At the DFT (r2SCAN) level, the (101) TiNiSi-type MnCoSi surface shows a γ_surf of 1.88 J/m².
At the Boltzmann equation in the hybrid HSE06 level, tetragonal CuHg2GaSe4 (I-42m) (temperature: 300) shows an average lattice thermal conductivity at 300 K from the Boltzmann transport equation (HSE06) of 1.38 W/mK, a lowest principal lattice thermal conductivity (LTC) at 300 K from an HSE06 phonon BTE calculation of 1.07 W/mK, a κ_L anisotropy (max/min) at 300 K from the HSE06 phonon BTE of 1.43, a mean relative phonon linewidth at 300 K (BTE, HSE06) of 5.30 % and a HSE06 BTE fraction of phonon thermal conductivity arising from intermode tunneling at 300 K of 8.00 %.
At the DFT (r2SCAN) level, the (110) CsCl-type DyCd surface shows a γ_surf of 1.08 J/m².
According to Boltzmann equation in r2SCAN, rhombohedral Al6C3N2 (R-3m) (temperature: 300) has an average lattice thermal conductivity at 300 K (r2SCAN) of 24.3 W/mK, a minimum principal component of κ_ph(300 K) from the BTE at the r²SCAN level of 22.20 W/mK, a max-to-min anisotropy ratio of the phonon thermal conductivity at 300 K from r²SCAN BTE calculations of 1.15, an average phonon linewidth-to-frequency ratio at 300 K from the Boltzmann transport equation with r2SCAN of 1.26 % and a wave-like tunneling fraction of the lattice thermal conductivity at 300 K from the Boltzmann transport equation with r2SCAN of 2.39 %.
According to r2SCANh, stannite Cu2ZnGeS4 (I-42m) (remark: without LO-TO splitting) has a highest Γ-point phonon frequency of 385 cm⁻¹.
At the r2SCAN, from the Fermi surface level, LiCo2S4 (Fd-3m) shows an average plasma frequency of 2.02 eV.
At the AMSET without the carriers' screening of phonons (r2SCAN's bands fitted to HSE06's, with spin-orbit coupling) level, rhombohedral In3GaO6 (R3) (temperature: 900, bands: hse06, carriers: electrons, doping: 19) shows a S (AMSET, n_e = 10¹⁹ cm⁻³, T = 900 K) of -231 μV K⁻¹, an AMSET-calculated power factor (PF) at 900 K, maximised over electron concentration of 2.9 μW/(cm K²), a (S²σ)_max along the best-performing axis (n-type, T = 900 K, AMSET) of 2.9 μW/(cm K²), an AMSET peak σS² along the most favourable axis divided by σS² along the least favourable axis at equal n-type doping and 900 K of 1.0 and a peak n-type ZT at 900 K with an assumed lattice thermal conductivity of 0.21.
According to r2SCAN+rVV10, orthorhombic Ba2Pd2Sn (Immm) has a volume per atom of 27.5 Å^3/atom.